DFT results

We ran LAK on r2SCAN geometries on an O atom (bonded to 1 In, 1 Ga and 1 Zn; 3.05 Å from the defect) at an O vacancy (charge +2; the missing O was bonded to 2 Ga and 1 Zn; nearest metals Zn at 2.3 Å, Ga at 2.5 Å, Ga at 2.7 Å, In at 3.3 Å and Ga at 3.8 Å) in InGaZnO₄ in a low-density amorphous state at 5.24 g/cm³ (remark: such values missed their lab check; a learned potential made the glass; includes a lasting rearrangement of the glass) and found that its ¹⁷O quadrupole coupling constant (C_Q) is 4.70 MHz.
When a free-standing 0.55 nm diameter [100] nanowire of TiSi2 (Cmcm) (6 atoms per repeat, as Ti2Si4, 300 K, current along the wire) is calculated with RPBE on rescaled r2SCAN geometries (remark: not checked against measurements; very sensitive to the Fermi level), the ballistic Landauer conductance is 1.87 G₀, the ballistic Landauer conductance per cross-sectional area G/A is 0.588 ×10¹⁵ S/m², the Sharvin conductance per unit area relative to the bulk value is 1.65, the electrical conductivity normalized to the bulk value for the same constant relaxation time is 1.44 and the relative contribution of the majority spin channel to the total ballistic conductance is 36 %.
When the etch step (*Si)SiF3 → *SiF + SiF2(g) (SiF2 leaving; once the site has reacted with 2 F2; Ge in place of one of the site's Si neighbours) on silicon (100)-(2×1) with a single fluorine on each dimer atom (cell area 1.18 nm²) is calculated with r2SCAN+rVV10, the d(Si–F) of the new bond in the product is 1.61 angstrom.
When the Ti_Si–V_N center in β-silicon nitride (charge 0, spin 1/2, on the N site with 3 Si at a mean 1.73 Å, about Cs symmetry, nucleus: Si with 4 N at 1.71 to 1.74 Å, 3.17 Å from the atom with the most spin, mean of 2 alike) is calculated with PBEsol on HSE06 geometries, the N↑ − N↓ in the atom's Voronoi cell is 0.002 electrons.
When Ta_4 cluster on the clean m-HfO₂(1̄11) surface (unreacted on the surface) is calculated with rev-vdW-DF2 (remark: the same calculation in r2SCAN+rVV10 missed its lab check), the energy of the heaped or upright form less the flat-lying form is 0.14 eV.
When Y₅S₇ (C2/m, No. 12) (r2SCAN-relaxed structure, b < c < a) is calculated with HSE, the Fermi velocity averaged over the Fermi surface is 6.82 ×10⁵ m/s.
We ran transition-state theory on rev-vdW-DF2//r2SCAN+rVV10 on the reaction N-H* + RuO4 → N* and (RuO4·H)* on NH-functionalized TiN(111) with all sites of the next N plane taken by NH (lateral cell area 0.93 nm², under 10 Pa of gas) (remark: this method missed its lab check on sticking probabilities; a structure isn't fully relaxed; includes a rearrangement of the surface) and found that its log10 of the rate constant from the adsorbed state in s⁻¹ at 250 °C is 9.2.
We ran r2SCAN+rVV10 on HfBr₄ on α-cristobalite SiO₂(101) with 4.9 single silanols per nm² (molecularly adsorbed at 0.61 per nm²) (remark: this method missed its lab check) and found that its adsorption energy (negative if bound) is -1.11 eV.
We ran optB88-vdW//rev-vdW-DF2 on the loss of one I atom from adsorbed CH₃I to the Cu(111) surface, leaving CH₃* and I* (remark: the same calculation in rev-vdW-DF2 missed its lab check) and found that its activation barrier relative to the adsorbed reactant is 0.62 eV and its E_TS relative to the gas-phase reactant is 0.01 eV.
We ran harmonic transition-state theory on r2SCAN+rVV10//rev-vdW-DF2 on H loss from cyclo[C(CH₂CH₃)(O)CHCHCHCH]* to the surface, giving cyclo[C(CH₂CH₃)(O)CHCCHCH]* + H*, on Rh(211) (remark: the same calculation in rev-vdW-DF2 missed its lab check on barriers; the slab's lower magnetic state isn't used) and found that its log10(k_1/s⁻¹), forward step, T = 200 °C is 6.7, its log10(k_1/s⁻¹), forward step, T = 300 °C is 7.8, its log10(k_1/s⁻¹), forward step, T = 400 °C is 8.6 and its log10 of the reverse rate constant in s⁻¹ at 300 °C, per site at unit coverages is 6.8.
We ran r2SCAN+rVV10 on MoO2Cl2 adsorbed on a full inhibitor layer of pyridine (bound by pyridine → C5H4N* + ½ H2; 4.7 per nm²) on bare W(110) (1.48 nm² cell) (remark: it binds more strongly between the inhibitors; the adsorbed precursor is ionized, so this holds only at about one per cell) and found that its shortest distance from the molecule's Mo to an inhibitor's H is 2.92 angstrom, its elevation of the precursor's Mo above the highest non-hydrogen atom of the undisturbed layer is 2.1 angstrom and its total Bader charge of the adsorbed molecule is -0.66 e.
When intergranular self-diffusion of ruthenium along the (112̄2)[11̄00] symmetrical tilt boundary in its hcp phase is calculated with GGA-PBEsol (remark: the same calculation in r2SCAN missed its lab check), the E_f(V_Ru) is 2.52 eV and the Ru self-interstitial formation energy is 4.70 eV.
When Cl_P point defect in unsupported 1L black phosphorus is calculated with rev-vdW-DF2 (remark: depends on the cell's size; not checked against measurements), the formation energy when neutral (from Cl2 gas and black P) is 0.19 eV and the formation energy when neutral (with P from the monolayer itself and the rest from the elements) is 0.29 eV.
We ran r²SCAN on monoclinic ZrO₂ (P21/c) with 3.12% of its metal sites occupied by Sn and 3.12% of its O sites empty, the vacancies being uncompensated (fully relaxed, single Zr₃₁SnO₆₂ SQS) (remark: not checked against measurements) and found that its ΔE vs. Pca2_1 is -51.7 meV per formula unit.
When the etch step F(g) → F (on the site's own Si), with the surface's Ge-Si (the named bond) parted (the first reaction of F• near the Si-Ge dimer bond of (*Ge)2(*GeF)SiF) on Si0.5Ge0.5(100)-(2×1), with one F on each dimer atom (at a site where one Si atom starts bonded to F at 1.59, Ge at 2.38, Ge at 2.39, Ge at 2.46 Å, 1.22 nm² cell) is calculated with rev-vdW-DF2//r2SCAN+rVV10 (remark: not checked against measurements; one random arrangement of the alloy), the reaction energy relative to the separated reactants is -4.59 eV.
We ran PBEsol + Landauer transport on an interstitial O atom at the 48.9° asymmetric Σ51 grain boundary (1 4̄ 0)/(1̄0 2̄ 7) of bcc Mo (121 sites prescreened with a machine-learned potential, this one at rank 76 from the most stable, 0.81 solute atoms per square nanometre) (remark: the same calculation in r2SCAN missed its lab check on pure metals' clean boundaries; the solute changed the boundary's structure) and found that its excess specific resistance relative to the clean boundary is -0.033 fΩ m², its area-normalized resistance is 0.949 fΩ m², its mean electron reflection probability for incidence from the (1 4̄ 0) grain is 55.5 %, its mean electron reflection probability for incidence from the (1̄0 2̄ 7) grain is 53.2 % and its area-normalized Landauer conductance is 0.5723 ×10¹⁵ S/m².
When Ni diffusing interstitially in alpha-aluminum oxide (path: the lowest for long-range travel, charge 0) is calculated with r²SCAN (remark: not checked against measurements), the minimum eigenvalue of ΔP_ij = P_ij(saddle) − ⟨P_ij(ground state)⟩, averaged over orientations, P being the elastic dipole tensor (positive for expansion) is -2.5 eV, the intermediate principal value of the saddle-point elastic dipole tensor relative to the orientation-averaged ground state (positive = expansive) is 8.3 eV and the highest principal value of the activation elastic dipole tensor (saddle point minus orientation-averaged ground state, positive for expansion) is 17.6 eV.
When gaseous GeCl3(O2CH) (name: trichloro(formato)germane) is calculated with ωB97M-V without VV10//ωB97X-D3(BJ), the permanent dipole moment (PDM) is 1.44 D.
We ran PBE0-D3(BJ)//ωB97X-D3(BJ) on the electron-induced loss of a singly charged bromine cation from gas-phase MoOBr leaving neutral MoO and 2 free electrons (remark: not checked against measurements) and found that its E_th (thermochemical, 0 K) is 15.81 eV.
When Ir(hfac) adsorbed on Ir(211) (hfac: hexafluoroacetylacetonate) is calculated with r2SCAN+rVV10//rev-vdW-DF2 (remark: the same calculation in rev-vdW-DF2 missed its lab check), the ΔE_form, energy zero set by solid Ir and H₂O, CH₄, HF and H₂ gases is 8.42 eV.
When an isolated pair of neutral S and Tc atoms (lowest electronic state found, head-on collision, by centre-of-mass energy) is calculated with scalar-relativistic Hartree-Fock (remark: not checked against measurements), the minimum approach distance at an energy of 1000 eV is 0.542 angstrom and the minimum approach distance at an energy of 3000 eV is 0.370 angstrom.
We ran r2SCAN+rVV10 on La,Ce-codoped t-HfO₂ (P42/nmc) with 12.5% La and 6.25% Ce on the cation sublattice and 3.12% of O sites vacant for charge compensation (fully relaxed, single Hf₂₆La₄Ce₂O₆₂ SQS) (remark: the tetragonal cell is distorted, and is tetragonal only on average; the cell is held, and may deform if free) and found that its effective IR-active phonon frequency is 216 1/cm.
We ran PW6B95-D3(BJ)//ωB97X-D3(BJ) on the gas-phase reaction CoCp(CO) + Si(OH)(NH2)3 → CoH(OSi(NH2)3)Cp(CO) (second reactant: a molecular model of a silanol on nitride; surface modeled: silicon nitride) (remark: not checked against measurements) and found that its enthalpy change from reactants to products at 298 K is 48.5 kJ/mol.
We ran r²SCAN on a stack of pseudomorphic Ge on Si0.25Ge0.75(001) (interface 1) (remark: not checked against measurements) and found that its conduction band offset (CBM of Si0.25Ge0.75 less that of Ge) is -0.07 eV.
When an O atom (bonded to 1 In and 2 Ga; 2.74 Å from the defect) at interstitial H (charge -1; as a hydroxyl; nearest metals In at 2.6 Å, Ga at 2.8 Å, Ga at 2.8 Å, In at 2.9 Å and Ga at 3.0 Å) in amorphous In-Ga-O with In:Ga = 3:1 is calculated with r²SCAN (remark: not checked against measurements; a learned potential made the glass; it may ionize in a larger cell; metals trap two of the electrons, and in HSE06 such forms are almost never as stable as charge +1; without the cell's charged background, about 0.2 eV higher per unit of positive charge; with the core hole its sign may differ), the initial-state contribution to the O 1s binding energy shift from the average over O atoms in the defect-free film is 0.39 eV and the O 1s binding energy shift in the initial-state approximation, relative to the same atom without the defect is -0.03 eV.
We ran r2SCAN-D4//ωB97X-D3(BJ) on the electron-induced loss of a singly charged iodine cation from gas-phase AlOI leaving neutral AlO and 2 free electrons (remark: not checked against measurements) and found that its E_th (thermochemical, 0 K) is 13.33 eV.
We ran PBEsol on r2SCAN+rVV10 geometries on substitutional F on the O site at the 180° domain wall lying in the (100) plane of tetragonal PbTiO₃ (epitaxially strained to SrTiO₃ (a and b fixed), charge state q = +1, defect at fractional coordinates (0.5, 0.5, 0) of the non-polar parent cell, one defect per 65 Å² of wall) (remark: not checked against measurements; uncorrected for its images' field, which can attract the wall) and found that its defect–domain-wall binding energy (positive = attractive) is 0.141 eV and its magnitude of the defect energy difference between the two domains is 0.001 eV.
We ran one-shot HSE06 on r2SCAN+rVV10 orbitals and geometries on a freestanding (100)-oriented monoclinic Hf₀.₅Zr₀.₅O₂ (P21/c) thin film with a thickness of 6 cation layers (alternating Hf and Zr planes, 4 H₂O adsorbed per 27 Å² cell on each surface) (remark: this method missed its lab check; some molecules are loosely bound and turn easily; sensitive to the arrangement of H; the k-mesh can miss a band edge) and found that its ionisation energy I from bulk E_v at the face with higher E_vac is 8.50 eV and its ionization energy from the bulk VBM at the surface with the lower vacuum level is 8.41 eV.
We ran LC-ωPBE-D3(BJ)/SMD//B3LYP-D4 on Si-Si bond cleavage in Si(OH)₃-SiH₃ (a cluster model of silicon) by HF in aqueous solution (1 further explicit water, etchant at 1 mol/L, associative path) (remark: this method missed its lab check; the change with temperature is unreliable) and found that its decadic logarithm of the Eyring–Polanyi rate per bond in s⁻¹ at 80 °C with etchant at 1 mol dm⁻³ is -5.4.
When Al(N(CH₃)₂)F₂ adsorbed on Al/Co-terminated CoAl(110) is calculated with r2SCAN+rVV10//rev-vdW-DF2 (remark: the same calculation in rev-vdW-DF2 missed its lab check on binding energies; the slab's lower magnetic state isn't used), the Gibbs free energy change on adsorption (harmonic) at 200 °C and 10 Pa is -1.00 eV, the Gibbs free energy change on adsorption (harmonic) at 300 °C and 10 Pa is -0.71 eV and the Gibbs free energy change on adsorption (harmonic) at 400 °C and 10 Pa is -0.43 eV.
We ran transition-state theory on PBE0-D3(BJ) on the gas-phase reaction Ga(OEt) → GaH + MeCHO (remark: not checked against measurements; the saddle lies below the separated products) and found that its log10(k∞/s⁻¹) at 200 °C is -4.6, its log10(k∞/s⁻¹) at 300 °C is -1.3 and its log10(k∞/s⁻¹) at 400 °C is 1.1.
We ran optB88-vdW//rev-vdW-DF2 on the decomposition of adsorbed cyclo[C(CH₂CH₃)CH₂CH₂CH₂CH] to adsorbed cyclo[C(CH₂CH₃)CH₂CH₂CHCH] and adsorbed H on Si-terminated IrSi(011) (cell axes b < a < c) (remark: the same calculation in rev-vdW-DF2 missed its lab check) and found that its activation barrier relative to the adsorbed reactant is 0.80 eV and its E_TS relative to the gas-phase reactant is -0.50 eV.